Task: estimate the hybrid DFT (HSE06) result for the neutral hydrogen interstitial (H_i) in O6 Ta3 Ti1 (space group R-3) (supercell size: 40 atoms, reference: pure elements) (remark: doubtful: it includes the strain energy of another functional's geometry).
Answer: defect formation energy 0.09 eV

Task: estimate the r²SCAN+D3(BJ)-ATM result for a neutral gallium-on-platinum antisite (Ga_Pt) (site 2 of 4) in Ga1 Hf2 Pt9 (space group P4/mmm) (supercell size: 24 atoms, reference: pure elements).
Answer: defect formation energy 1.06 eV